compound & space group & functional & computed direct band gap [eV] \\
\hline
PbSnO₂ & P4mm & rev-vdW-DF2 & 1.889 \\